- CsFe(CO3)2 [R-3]: r²SCAN net spin moment 0.0 Bohr magnetons per atom
- RbLu2ScO5 [P-6m2]: r2SCAN+rVV10 net spin moment 0.0 Bohr magnetons per atom
- Na2HgF4 [Pbam]: r²SCAN net spin moment 0.0 Bohr magnetons per atom
- C6H2O2Cl4 [P21/c]: r2SCAN+D4 net spin moment 0.0 Bohr magnetons per atom